Computed values

Calculations on Na2S3U (C2/m) with r2SCAN yield a Bader partial charge averaged over Na sites of 0.87 e, a Bader partial charge averaged over U sites of 2.10 e and a Bader partial charge averaged over S sites of -1.28 e.

Calculations on CaLa3GaSi3 (Pmm2) with r2SCAN yield a Bader partial charge averaged over Ca sites of 1.33 e, a Bader partial charge averaged over La sites of 1.24 e, a Bader partial charge averaged over Ga sites of -1.17 e and a Bader partial charge averaged over Si sites of -1.30 e.

Calculations on Ag2ZnIn2 (C2/c) with r2SCAN yield a Bader partial charge averaged over Ag sites of -0.31 e, a Bader partial charge averaged over Zn sites of 0.06 e and a Bader partial charge averaged over In sites of 0.28 e.

Calculations on CrO3Ti (P1) with r2SCAN+U yield a Bader partial charge averaged over Cr sites of 1.85 e, a Bader partial charge averaged over Ti sites of 2.06 e and a Bader partial charge averaged over O sites of -1.30 e.

With r2SCAN, we obtain for PaRu3Sc3 (R3m) a Bader partial charge averaged over Pa sites of 0.82 e, a Bader partial charge averaged over Sc sites of 1.47 e and a Bader partial charge averaged over Ru sites of -1.74 e.

With r2SCAN, we obtain for InMoTi2 (P4/mmm) a Bader partial charge averaged over Ti sites of 1.08 e, a Bader partial charge averaged over Mo sites of -1.26 e and a Bader partial charge averaged over In sites of -0.90 e.

Calculations on BaLaO4Sc (I4mm) with r2SCAN yield a Bader partial charge averaged over Ba sites of 1.51 e, a Bader partial charge averaged over La sites of 2.11 e, a Bader partial charge averaged over Sc sites of 2.05 e and a Bader partial charge averaged over O sites of -1.42 e.

Calculations on Cu5MgPd6 (Cmmm) with r2SCAN yield a Bader partial charge averaged over Mg sites of 1.60 e, a Bader partial charge averaged over Pd sites of -0.44 e and a Bader partial charge averaged over Cu sites of 0.21 e.

With r2SCAN, we obtain for AgCa8N4 (I4/m) a Bader partial charge averaged over Ag sites of -1.89 e, a Bader partial charge averaged over Ca sites of 1.31 e and a Bader partial charge averaged over N sites of -2.10 e.

With r2SCAN, we obtain for Hf4PdTi (P4/mmm) a Bader partial charge averaged over Hf sites of 0.38 e, a Bader partial charge averaged over Ti sites of 0.17 e and a Bader partial charge averaged over Pd sites of -1.50 e.

Calculations on NiSi2Ti2 (C2/m) with r2SCAN yield a Bader partial charge averaged over Ti sites of 1.34 e, a Bader partial charge averaged over Ni sites of -0.95 e and a Bader partial charge averaged over Si sites of -0.87 e.

Calculations on CuGe6Yb2 (Amm2) with r2SCAN yield a Bader partial charge averaged over Yb sites of 1.41 e, a Bader partial charge averaged over Cu sites of -0.36 e and a Bader partial charge averaged over Ge sites of -0.41 e.

With r2SCAN+U, we obtain for AgBr6KPu (P-31c) a Bader partial charge averaged over K sites of 0.87 e, a Bader partial charge averaged over Ag sites of 0.56 e, a Bader partial charge averaged over Pu sites of 2.13 e and a Bader partial charge averaged over Br sites of -0.59 e.

Calculations on AuPdY2 (P4/mmm) with r2SCAN yield a Bader partial charge averaged over Y sites of 1.69 e, a Bader partial charge averaged over Pd sites of -1.61 e and a Bader partial charge averaged over Au sites of -1.78 e.

With r2SCAN+U, we obtain for F8GdLiU (I-4) a Bader partial charge averaged over Li sites of 0.92 e, a Bader partial charge averaged over Gd sites of 2.36 e, a Bader partial charge averaged over U sites of 2.92 e and a Bader partial charge averaged over F sites of -0.78 e.

With r2SCAN, we obtain for BiLaPt4 (F-43m) a Bader partial charge averaged over La sites of 1.64 e, a Bader partial charge averaged over Pt sites of -0.54 e and a Bader partial charge averaged over Bi sites of 0.52 e.